DFT results

Er-124 (Ba2ErCu4O8) by r2SCAN meta-GGA → largest spin moment within a sphere without 4f moments 0.47 μB
Y4InGaO (Cmcm) by r2SCAN meta-GGA → interband ε2 (3 eV) 7.9, interband ε2 (5 eV) 6.4